Calculated properties

Task: estimate the r2SCAN result for Mo₄S₂Te₃Se₃ (#6).
Answer: calculated minimum direct energy gap 1.163 eV

Q: What does HSE06 give for PbZn₆Te₇ (#160)?
A: The calculated minimum direct energy gap is 1.773 eV.